Task: estimate the PBE+D3(BJ) result for Bi substituting for Te in Cd2SeTe (P3m1) (1 in 9) (remark: doubtful).
Answer: net spin magnetisation per cell 0.000 Bohr magnetons and largest local magnetic moment (spin contribution) 0.000 Bohr magnetons

Task: estimate the DFT-PBE result for the (001) WMo₂ surface (Fmmm, no. 69) (13.3 Å thick layer).
Answer: WF 4.54 eV